First-principles data

DFT (PBE) predicts that cubic LaH3 (-0.5% strain applied along the [110] axis) has a calculated energy gap of 0.00 eV. Measurements on unstrained LaH3 (Fm-3m) find an optical gap of 1.87 eV.
rev-vdW-DF2 gives YScInN3 [I4mm] a calculated energy gap of 0.65 eV.
DFT (PBE) gives delta-TaN [Fm-3m] a c44 of 55.97 GPa, a Poisson's ratio from the Hill-averaged bulk and shear moduli of 0.345, a longitudinal wave speed cL in a polycrystal of 5.685 km/s, a vt (polycrystal) of 2.763 km/s and a θD from the mean sound velocity of 418.1 K.
DFT (PBE) predicts that Ga2YN3 [P3m1] has a ρ of 5.375 g/cm3, a mean distance to the closest neighbouring atom of 2.012 Å, a unit cell dimension a of 3.409 Å, a lattice constant c of 16.60 Å and an average Y-site bond length (4 nearest neighbors) of 2.198 Å.
PET-OMAD-S (machine-learned potential) gives ordered Ge0.9Si0.1 [I-4m2] (shear strain of +1.5% between the [100] and [001] directions) a strain energy of 0.856 meV per atom and a σ_shear of 0.792 GPa.
MACE-MPA-0 (machine-learned potential) predicts that MoTiSr2Te6 [P-3m1] (remark: doubtful: it relaxed to a cell whose proportions differ from the given one's by over 8%) has an atomic volume of 31.2 Å3/atom.
RPBE predicts that Zn2TeSe [P-4m2] (+1% biaxial strain in the (100) plane) has an atomic volume of 28.8 Å3/atom.
DFT (PBE) predicts that CrMnSr2O6 [P4/mmm] has a mean density of states in a window of roughly ±0.2 eV centred on EF of 0.423 states/eV per atom, a spin polarization near EF of 97.28 % and a maximum spin magnetic moment on a single atom of 2.800 Bohr magnetons.